Calculated properties

* alpha-Al2O3 [R-3c], F on O's site, charge 0, spin 1/2, about C2 symmetry, nucleus: Al with 6 O at 1.82 to 1.99 Å, 2.76 Å from the atom with the most spin, mean of 2 alike: PBEsol on HSE06 geometries (remark: this charge is never the stable one; the isotropic part lacks core polarization) isotropic ²⁷Al hyperfine coupling a 48.4 MHz, axial ²⁷Al hyperfine coupling b (A∥ = a + 2b) 1.17 MHz
* wurtzite AlN [P63mc], C on Al's site, charge +2, spin 1/2, about Cs symmetry, nucleus: Al with 4 N at 1.89 to 1.90 Å, 4.61 Å from the atom with the most spin, mean of 2 alike: PBEsol on HSE06 geometries (remark: the isotropic part lacks core polarization) isotropic ²⁷Al hyperfine coupling a 4.28 MHz, axial ²⁷Al hyperfine coupling b (A∥ = a + 2b) 1.54 MHz